Computed values

formula & space group & theory & calculated band gap [eV] \\
\hline
CoSeS & Pmn21 & r2SCAN & 0.00 \\